atomic N adsorbed on bare θ-TaN(0001), ending in Ta, 1.12/nm² coverage | rev-vdW-DF2 (remark: the surface is metastable, as it has a lower form) | shortest bond from adsorbate N to surface Ta 2.03 Å
Sr3Ir4Sn4 (I-43m), r2SCAN structure | r²SCAN + SOC | ballistic conductance per area (across the (001) plane) 0.218 ×10¹⁵ S/m² | ballistic conductance per area (across the (110) plane) 0.215 ×10¹⁵ S/m² | ballistic conductance per area (across the (111) plane) 0.210 ×10¹⁵ S/m²
gas-phase DEA pathway of Mg(CF3)Cl with MgCl⁻ as the ionic fragment and CF3 as the neutral fragment | PBE0-D3(BJ)//ωB97X-D3(BJ) (remark: not checked against measurements) | thermochemical threshold energy at 0 K 1.04 eV
amorphous In-Ga-Zn oxide (In:Ga:Zn = 2:1:1), O atom (bonded to 3 In and 1 Ga; 2.97 Å from the defect) at an O vacancy holding one H (charge +1; as H on metal; the missing O was bonded to 2 In and 1 Ga; nearest metals In at 2.1 Å, In at 2.1 Å, Ga at 2.8 Å, Zn at 3.7 Å and Ga at 3.9 Å) | r2SCAN (remark: such values missed their lab check; a learned potential made the glass; includes a lasting rearrangement of the glass) | quadrupole coupling C_Q of ¹⁷O -3.38 MHz | field-gradient asymmetry η 0.28
beryllium (Be) (P6_3/mmc), glide on (0001) with slip vector 1/3[1-100] | LDA on r²SCAN geometries (remark: not checked against measurements) | unstable stacking fault energy (relaxed only along the normal) 856 mJ/m² | fault energy after the whole slip (relaxed only along the normal) 494 mJ/m²
clean Ru(0001) surface, reaction [C2H3O2]* + Hf(OtBu)4 → OtBu* + [C2H3O2]Hf(OtBu)3* (Hf(OtBu)4 = tetrakis(tert-butoxo)hafnium) at a full inhibitor layer of acetic acid (bound by AcOH → C2H3O2* + ½ H2; 7.6 per nm²), cell footprint 1.57 nm², gas pressure set to 10 Pa | transition-state theory on rev-vdW-DF2//r²SCAN+rVV10 (remark: not checked against measurements; a surface atom is drawn up, over an unknown barrier; from a constrained structure, not a true saddle; its electronic state is in doubt; the final products' energy is unknown; with estimated vibrations) | log10 of the net rate per site in s⁻¹, ignoring competing reactions (150 °C) -83.1 | log10 of the net rate per site in s⁻¹, ignoring competing reactions (250 °C) -68.2 | log10 of the net rate per site in s⁻¹, ignoring competing reactions (350 °C) -58.1
Σ99 (557)[1-10] symmetric tilt grain boundary in diamond-cubic Si | r2SCAN (remark: a lower structure may exist; may depend on the cell's size) | shortest Si-Si distance 2.29 Å
oxygen atom transfer between RhCl(CO)2 and N2O to give RhOCl(CO)2 and N2 in the gas phase | ωB97M-V//ωB97X-D3(BJ) (remark: this method missed its lab check on activation energies) | activation enthalpy at 298 K (from separated reactants, singlet path) 111.6 kJ/mol
gas-phase reaction Hf(MeCp)2(CH3)2 + B(OH)(OSiH3)2 → Hf(OB(OSiH3)2)(MeCp)2(CH3) + CH4, second reactant: a molecular model of boron's hydroxyl; surface modeled: silica | PW6B95-D3(BJ)//ωB97X-D3(BJ) (remark: not checked against measurements) | reaction enthalpy at 298 K -199.9 kJ/mol
aqueous conversion of [ZnF(OH)(H2O)3] (trigonal bipyramidal, singlet) to [ZnF(OH)(H2O)2] (tetrahedral, singlet), atom balance closed with H2O(liq) | r²SCAN-D4/SMD//B3LYP-D4 with no outer waters (remark: not checked against measurements) | standard Gibbs energy change at 25 °C -1.0 kJ/mol
a-Al2O3/a-InGaZn4O7 stack, added N atom (bonded to 1 Zn at 1.93 Å, 1 Ga at 1.94 Å and 2 Al at 1.95 to 2.03 Å; 1.2 Å into the amorphous Al2O3 from the interface) at an O vacancy with 2 N in place of 2 O beside it (charge 0; 1.3 Å into the amorphous Al2O3 from the interface) in a stack | r²SCAN ΔSCF on HSE06 geometries (remark: atoms' shifts narrowly missed their lab check; one small model of the interface; includes a wider rearrangement of the stack; atoms move off their sites) | core-level N 1s binding energy (from the valence band maximum of amorphous InGaZn4O7, calibrated to one measured line) 394.79 eV
an extra Co atom in amorphous SiO2, mean over cells' lowest sites | r²SCAN+rVV10 on r²SCAN geometries (remark: not checked against measurements; a learned potential made the glass) | transition level above valence band (+2/+1) 1.89 eV | transition level above valence band (+1/0) 3.89 eV | transition level above valence band (0/-1) 4.76 eV
boron nitride (BN) (F-43m), ISF lying in the (111) plane, ε_zz = −3% (z ∥ plane normal), enthalpy at the corresponding fixed σ_zz, repeat distance 47 Å | HSE06 on r²SCAN geometries (remark: not checked against measurements) | computed band gap without the fault 5.700 eV
wurtzite cadmium sulphide, Mo interstitial (Mo_i) | HSE06 (remark: a lower state may be missing; less sure for a partly filled d or f shell; this method missed its lab check) | transition level above valence band (+3/+2) 1.20 eV | transition level below conduction band (+3/+2) 1.03 eV | transition level above valence band (+2/+1) 1.88 eV | transition level below conduction band (+2/+1) 0.35 eV | transition level above valence band (+1/0) 2.20 eV | transition level below conduction band (+1/0) 0.03 eV
gas-phase reaction BCl2(NEtMe) → BHCl2 + MeN=CHMe | ωB97M-V//PBE0-D3(BJ) (remark: not checked against measurements) | activation enthalpy at 298 K (one step) 241.9 kJ/mol | Gibbs energy of activation at 298 K and 1 bar (one step) 244 kJ/mol | Gibbs energy of activation at 500 K and 1 bar (one step) 244 kJ/mol | Gibbs energy of activation at 700 K and 1 bar (one step) 245 kJ/mol
Ag in place of one Si atom 0.3 Å below the Ni/Si-terminated NiSi(111) surface, axes b < a < c | RPBE on rescaled rev-vdW-DF2 geometries (remark: the same calculation in rev-vdW-DF2 missed its lab check on pure metals) | substitution energy (Ag taken from solid Ag, Si returned to solid Si) 0.82 eV | segregation energy (from the like site 4.9 Å deep, negative if this site is favored) -1.00 eV
monoclinic (P21/c) Hf0.5Zr0.5O2 with Ga on 6.25% of the cation sites and Ta on 6.25% of the cation sites, stress-free, one quasi-random Hf14Zr14Ga2Ta2O64 cell | PBEsol (remark: not checked against measurements) | energy relative to the polar Pca21 phase -52.4 meV per formula unit
the gas-phase reaction CH2C(NH2)NH2 → CH2CNH + NH3 | optB88-vdW//PBE0-D3(BJ) (remark: not checked against measurements) | reaction enthalpy at 298 K 85.8 kJ/mol
bare α-MoO3(010), ligand transfer O* + NbCl5 → O-NbCl4* + Cl*, which hands Cl to a top Mo atom (originally bonded to 6 O), 1.29 nm² cell | rev-vdW-DF2//r²SCAN+rVV10 (remark: not checked against measurements; other bonds change too; the slab may be too thin) | reaction energy (from the separated reactants to the product, at the best site found) 0.42 eV
Ge-Si bond oxidation in an aqueous medium with HO2⁻ as the oxidant (SiGe represented by a Ge(OH)2F-SiH3 cluster), microsolvated by 3 additional H2O, c(etchant) = 1 mol/L, oxidation in multiple steps | r²SCAN-D4/SMD//B3LYP-D4 (remark: this method missed its lab check; ωB97M-V's barriers for Ge and SiGe are far above those from measured etch rates) | Gibbs energy barrier at 25 °C (largest rise from the reactants or any minimum reached first) 42.3 kJ/mol | log10 of the Eyring rate per bond in s⁻¹ (25 °C, 1 mol/L of etchant) 5.4
InGaZnO4 in the amorphous phase, O atom (bonded to 1 In and 3 Zn; 2.61 Å from the defect) at an O vacancy holding one H (charge -1; as H on metal; the missing O was bonded to 3 In; nearest metals In at 1.9 Å, In at 2.0 Å, In at 2.2 Å, Zn at 3.0 Å and In at 3.1 Å) | LAK on r²SCAN geometries (remark: such values missed their lab check; a learned potential made the glass; it may ionize in a larger cell; metals trap two of the electrons, and in HSE06 such forms are almost never as stable as charge +1) | quadrupole coupling C_Q of ¹⁷O -1.71 MHz
F⁻-induced Ge–Si bond scission in the SiGe model cluster GeH(OH)2-SiH3 in water, 3 additional explicit water molecules, 1 M etchant, associative mechanism | LC-ωPBE-D3(BJ)/SMD//B3LYP-D4 (remark: this method missed its lab check; ωB97M-V's barriers for Ge and SiGe are far above those from measured etch rates) | Gibbs energy barrier at 25 °C (largest rise from the reactants or any minimum reached first) 149.5 kJ/mol | log10 of the Eyring rate per bond in s⁻¹ (25 °C, 1 mol/L of etchant) -13.4
gas-phase dissociation GeMe3I⁺ → GeMe2I + CH3⁺ | ωB97M-V//ωB97X-D3(BJ) (remark: not checked against measurements) | dissociation energy at 0 K 4.46 eV
bare TiN(100), reaction Hthd → thd* + H* (by O-H scission, with the H going to the surface's N; Hthd = 2,2,6,6-tetramethyl-3,5-heptanedione (enol)), 1.78 nm² cell | r²SCAN+rVV10 (remark: a structure isn't fully relaxed) | Bader charge of the reacting Ti atom at the transition state 1.95 e | Bader charge of the reacting N atom at the transition state -1.78 e | Bader charge of the reacting H atom at the transition state 0.58 e